Calculated properties

Within r2SCAN, against HSE06's band edges, interstitial H in wurtzite BeSe (P63mc) is found to have a donor CTL below the CB minimum of 2.66 eV, an acceptor ionization energy of 1.46 eV, a depth ΔE of the deepest defect level from the closer of E_c and E_v of 1.46 eV and a formation energy of H_i⁺ at the VBM of 1.25 eV.

Within r2SCAN, Ti2ZnSb3 (P-4m2, No. 115) is found to have an E_f of -0.4 eV per atom.

Within r2SCAN, KPdSe (P21/c, No. 14) is found to have an E_f of -0.8 eV per atom.

HoZnPO (P63mc, No. 186) was studied in r2SCAN, where its bulk modulus K equals 113 GPa.

Within HSE06, Ag2Mg3Cd2I12 (P2/m, No. 10) is found to have a calculated energy band gap of 3.3 eV.

NbGeAs (P4/nmm, No. 129) was studied in r2SCAN+rVV10, where its magnetic moment per atom equals 0.0 Bohr magnetons per atom.

Within PBEsol, CaZr2N3(110) surface (I4/mmm, No. 139) is found to have a specific surface energy of 1.1 J/m².

alpha-YAl3(10-11) surface was studied in r2SCAN, where its work function equals 4.0 eV.

Sc2Te3 (P21/m, No. 11) was studied in r2SCAN+rVV10, where its density ρ equals 5.23 g cm⁻³, its decomposition energy ΔE_d (compound minus competing phases) equals 28 meV atom⁻¹ and its cohesive energy (E_coh) equals 4.60 eV per atom. Measurements on Sc2Te3 (phase not stated) find a density of 5.29 g/cm³ and a cohesive energy of 4.38 eV per atom (heats of formation).

Within r2SCAN, PaCoSi(101) surface (Pnma, No. 62) (treated as non-magnetic) (remark: perhaps lowered by a distortion) is found to have a specific surface energy of 1.5 J/m².

Y2MgTe4 (R-3m, No. 166) was studied in HSE06, where its calculated minimum direct band gap equals 2.56 eV.

Zr2Ti19Al39(001) surface (Pmm2, No. 25) was studied in r2SCAN, where its specific surface energy equals 1.6 J/m².

Within r2SCAN+rVV10, Li3B4N4 (Immm, No. 71) is found to have a magnetic moment per atom of 0.0 Bohr magnetons per atom.

Within r2SCAN, MoO3 (P63/m) is found to have a shear modulus of 27 GPa and a Young's modulus of elasticity of 67 GPa.

Within r2SCAN+rVV10, WSeS (P-3m1, No. 164) is found to have a density ρ of 8.42 g cm⁻³, a decomposition energy ΔE_d (compound minus competing phases) of 11 meV atom⁻¹ and a cohesive energy (E_coh) of 5.46 eV per atom.

Co3Sb4O6F6 (R3, No. 146) was studied in r2SCAN+U, where its E_f equals -1.9 eV per atom.

SbSeBr (P321) was studied in r2SCAN+D4, where its calculated minimum direct band gap equals 1.14 eV.

Within r2SCAN+rVV10, Cs2WO4(113) surface (Fmm2, No. 42) is found to have a specific surface energy of 0.3 J/m².

Heusler LaAg2In was studied in PBEsol, where its bulk modulus K equals 78 GPa.

Within r2SCAN+rVV10, a neutral vacant indium site (Va_In) in MgHgIn4Se8 (P-4, No. 81) (in the indium-rich limit) is found to have a defect formation energy of 3.7 eV.

ScTaC (F-43m, No. 216) was studied in r2SCAN, where its magnetic moment per atom equals 0.0 Bohr magnetons per atom.

Within r2SCAN+rVV10, CsHf6Te2 (I4/mmm, No. 139) is found to have a magnetic moment per atom of 0.0 Bohr magnetons per atom.

Within RPBE, CuTe (P-3m1, No. 164) (face: (0 0 1)) (remark: on (0001)) is found to have an E_pzc from RPBE of 0.67 V and an EDL capacitance calculated with the RPBE functional of 13.5 μF/cm².

Within r2SCAN, interstitial oxygen (O_i) in Ti11VSi6 (P-31m, No. 162) is found to have an E_b of one added O atom of 2.93 eV, a lattice volume expansion due to a single oxygen interstitial of 8.6 Å3 and a net spin moment change of the simulation cell after inserting one oxygen atom of 0.19 Bohr magnetons.